Computed values

1. Zr4SbC2As (P-6m2): LDA (remark: doubtful: the average over energy may be far from the value at the Fermi level itself, and can even change the other way) density of states N(E) averaged over approximately EF ± 0.2 eV 0.466 states/eV per atom